Compound & Symmetry & Case & Method & Remark & Net spin moment of the cell [μB] & Largest spin moment on one atom [μB] \\
\hline
BaCoS2O8 & C2/m & V_{O}^{0} center (site 3 of 3), supercell size: 36 atoms & r2SCAN meta-GGA & - & 9 & 2.664 \\
MgMnIn4S8 & R3m & Sb substituting for S (next to 3 In and 1 Mg), 1 in 16 & AM05 & not the ground state; doubtful: the moment doesn't fit the electron count, so bands are partly filled on this k-mesh & 9.223 & 4.309 \\
KAg2VO4 & I-42m & neutral antisite vanadium on the silver sublattice, supercell size: 32 atoms & AM05 & doubtful: the moment doesn't fit the electron count, so bands are partly filled on this k-mesh & 3.48 & 1.852 \\
Sn4S3Se5 & P3m1 & As_{Se} center (site 2 of 5), substitution level 1/15 & r2SCAN+D3(BJ) & doubtful: the moment doesn't fit the electron count, so bands are partly filled on this k-mesh & 0.750 & 0.142 \\
Mn2CoAl & F-43m & Si_{Co} center, substitution level 1/8 & r2SCAN+rVV10 & doubtful: the moment doesn't fit the electron count, so bands are partly filled on this k-mesh & 67.67 & 3.830 \\
CoN2O2I & Pnma & C substituting for N (site 1 of 2), 1 in 16 & rVV10 & doubtful: the cell isn't fully relaxed & 1 & 0.792 \\
Li5CuO4 & C2/m & Cd_{Cu} center, substitution level 1/7 & DFT (PBEsol) & - & 1 & 0.171 \\
Ga2AlAs3 & I-4m2 & neutral Ga vacancy, 30-atom cell & r2SCAN meta-GGA & doubtful: the moment doesn't fit the electron count, so bands are partly filled on this k-mesh & 2.779 & 0.252 \\
CuAlSe2 & P42/m & Zn_{Cu} center, substitution level 1/8 & HSE06 hybrid DFT & - & 1 & 0.298 \\
Zn3Ga2Si3N8 & Cmm2 & Zn_{Ga}^{0} center (next to 2 N), supercell size: 32 atoms & DFT (PBEsol) & doubtful & 0.333 & 0.121 \\
double perovskite Ca2FeOsO6 & P21/c & neutral Os-on-Fe antisite, 40-atom cell & r2SCAN meta-GGA & doubtful & 24 & 3.976 \\
Cd5STe4 & Cm & V_{Cd}^{0} center (site 3 of 5), supercell size: 30 atoms & DFT-LDA & doubtful & 0.118 & 0.034 \\